Computed values

At the evGW@r2SCAN level, Ga₄Pb₃CaO₁₀ (#1) shows a calculated smallest direct gap of 3.207 eV.